[CCSD(T)//ωB97X-D3(BJ)] the gas-phase dissociation AlCl2(NH2) → AlCl2 + NH2 (remark: not checked against measurements): BDE(0 K) = 4.61 eV
[r²SCAN-D4//ωB97X-D3(BJ)] GeBrI2 + Br channel of gas-phase GeBr2I2 dissociation (remark: not checked against measurements): BDE(0 K) = 2.88 eV
[B2GP-PLYP-D3(BJ)//ωB97X-D3(BJ)] the gas-phase dissociation LaHEt2 → LaEt2 + H (remark: not checked against measurements): BDE(0 K) = 2.90 eV
[r²SCAN-D4//ωB97X-D3(BJ)] gas-phase dissociation Ti(SiH3)(OMe)3 → Ti(OMe)3 + SiH3 (remark: not checked against measurements): BDE(0 K) = 2.10 eV
[r²SCAN-D4//ωB97X-D3(BJ)] gas-phase dissociation Ru(EtCp)Et(CO) → RuEt(CO) + EtCp (remark: not checked against measurements): BDE(0 K) = 3.96 eV
[ωB97M-V//ωB97X-D3(BJ)] the gas-phase dissociation MoF2 → MoF + F (remark: not checked against measurements): BDE(0 K) = 5.26 eV
[PBE0-D3(BJ)//ωB97X-D3(BJ)] the gas-phase dissociation CH2FI → CH2I + F (remark: not checked against measurements): BDE(0 K) = 4.51 eV
[r²SCAN-D4//ωB97X-D3(BJ)] gas-phase dissociation MgCl(OMe) → MgCl + OCH3 (remark: not checked against measurements): BDE(0 K) = 3.76 eV